DFT results

compound & case & method & scissile F–F bond length in the transition-state geometry [angstrom] \\
\hline
Si(100)-(2×1):F with one F per dimer atom & etch step F2(g) → F (on a further Si and a further Si) + F (on the site's neighbour Si), with the surface's Si-Si parted (the first reaction of F2 near the Si-Si dimer bond of (*O)2(*SiF)SiF; O inserted in two of its back bonds), lateral cell size: 1.18 nm² & r²SCAN+rVV10 & 1.43 \\